| Compound | Symmetry | Case | Theory | Remark | Result | measured |
|---|---|---|---|---|---|---|
| C2H18HgN2O12S2 | #2 | external pressure of 1 GPa | r²SCAN+rVV10+SOC | doubtful | hole effective mass (harmonic mean over directions) 4.181 m₀ | - |
| IrCoTa2Ge2 | #26 | -1.2% isotropic strain within the (100) plane | DFT-r2SCAN | doubtful: the average over energy may be far from the value at the Fermi level itself, and can even change the other way | DOS within ~0.4 eV of EF 0.400 states/eV per atom | - |
| FeMo3 | #223 | at the lattice parameters of V3Fe | HISS | - | magnetization M 0.68 μB/atom | - |
| PtSn2ZrSe8 | #10 | - | r²SCAN+D3(BJ) | - | hole effective mass (harmonic mean over directions) 0.496 m₀ | - |
| Mg2Sc2Pt3 | R-3m | +3% biaxial strain in the (0001) plane | DFT-r2SCAN | - | DOS within ~0.2 eV of EF 0.549 states/eV per atom; strain energy 19.69 meV per atom; mean biaxial stress (tension positive) 5.594 GPa | - |
| SiO2 | C2/m | - | r²SCAN+rVV10 | - | E_f -3.01 eV atom⁻¹ | SiO2 (cristobalite): formation enthalpy = -909.5 kJ/mol, or -3.142 eV/atom (298 K, marked uncertain) |
| MgTaCo2 | Fm-3m | on the lattice of MgTaIr2 | DFT (LDA) | - | DOS within ~0.2 eV of EF 0.704 states/eV per atom; mean carrier speed at the Fermi energy 2.963 10⁵ m/s; spin polarisation near the Fermi level 32.75 %; maximum atom-resolved spin moment 0.538 μ_B | - |
| InRh2Pu2 | #127 | - | PBEsol+D3(BJ) | - | E_f -0.42 eV atom⁻¹ | - |
| Pd4Pt3Fe8Mn | #99 | - | DFT-r2SCAN | - | frequency of the lowest Γ-point optical mode (negative values denote imaginary frequencies) 31.05 cm⁻¹ | - |
| PtRu5W2 | #38 | - | HSE12 | - | DOS within ~0.2 eV of EF 0.282 states/eV per atom | - |
| Ni3Rh4 | #8 | - | DFT-r2SCAN | - | magnetization M 0.63 μB/atom | - |
| ZrTa2S2Se4 | #156 | - | r²SCAN+D3(BJ) | - | lattice parameter a 3.484 Å; unit-cell parameter c 19.57 Å; crystal density 6.723 g/cm³; mean NN distance 2.588 Å | - |